First-principles data

Compound & System & Theory & Remark & Reaction energy for dissociation at 0 K [eV] \\
\hline
the gas-phase dissociation CH3Br⁺ → CH3 + Br⁺ & - & ωB97M-V//ωB97X-D3(BJ) & not checked against measurements & 4.32 \\
SeH(CF₃)⁻(g) → Se(CF₃)⁻(g) + H(g) & - & ωB97M-V//ωB97X-D3(BJ) & not checked against measurements & 0.53 \\
the gas-phase dissociation CH2FCH=CH2⁺ → CH2FCHCH⁺ (rearranged) + H & parent molecule: 3-fluoropropene & ωB97M-V//ωB97X-D3(BJ) & not checked against measurements & 2.76 \\
the gas-phase dissociation MgH(OEt)⁺ → Mg(OEt) + H⁺ & - & ωB97M-V//ωB97X-D3(BJ) & not checked against measurements & 7.63 \\